Crystal	Space group	Theory	Density [g/cm3]	Decomposition energy (negative if stable) [meV/atom]	E_coh [eV per atom]	DOS at EF [per eV per atom]
Chevrel-phase Mo6NaSe8	-	r²SCAN	6.36	20	4.38	0.59
Mo2MnRh3	P4/mmm	r²SCAN	10.75	7	5.40	0.62